Calculated properties

formula  system  theory  remark  average Z*bb(Ti) [e]
perovskite BaTiO3:Si (1 Si_Ti per 8 f.u.)  stress-free, space group Cm, pseudocubic axes a ≤ b ≤ c  PBEsol on r²SCAN+rVV10 geometries  not checked against measurements; functionals give different forms of the perovskite cell  5.45